Calculations on In₃AsS₃ in Cm with r2SCAN yield an electron band mass of 0.14 m0.